{"compound": "tetragonal LiCdPTe4", "space_group": "No. 82", "system": "-2.4% uniaxial strain along [110], other dimensions held", "method": "PET-OMat-S (machine-learned potential)", "remark": "without LO-TO splitting", "highest zone-center phonon [cm⁻¹]": 344}
{"compound": "TmBi2O4Br", "space_group": "P4/mmm", "system": "-0.75% biaxial strain in the (001) plane", "method": "PBEsol+U", "remark": "doubtful: the run may have ended in a false, metastable or unconverged electronic or spin state", "density of states within about 0.2 eV of the Fermi level [states/eV per atom]": 0.623, "spin polarisation near the Fermi level [%]": -89.66, "largest spin moment on one atom [μB]": 1.820}
{"compound": "monoclinic Ba4PC", "space_group": "No. 10", "method": "DFT-LDA", "density of states within about 0.2 eV of the Fermi level [states/eV per atom]": 0.488}
{"compound": "orthorhombic Sc2Ni5RhB4", "space_group": "No. 65", "method": "r²SCAN-L", "formation energy [eV per atom]": -0.50}
{"compound": "tetragonal TiSi4C5", "space_group": "No. 82", "system": "+3.6% biaxial strain in the (001) plane, other dimensions held", "method": "BLYP", "theoretical smallest direct gap [eV]": 2.233}
{"compound": "HfTiN2O", "space_group": "I4mm", "method": "SevenNet-0 (machine-learned potential)", "bulk modulus [GPa]": 136}
{"compound": "tetragonal HfNiAl5", "space_group": "No. 123", "method": "PET-OMat-S (machine-learned potential)", "lowest optical phonon at the zone centre (negative if imaginary) [cm⁻¹]": 135.2}
{"compound": "tetragonal K2MnCl4Br2", "space_group": "No. 139", "method": "PET-OMat-S (machine-learned potential)", "remark": "without LO-TO splitting", "highest zone-center phonon [cm⁻¹]": 332}